Calculated properties

With r2SCAN, we obtain for a HfTa5C5(101) slab (space group #12) an E_surf of 2.03 J m⁻².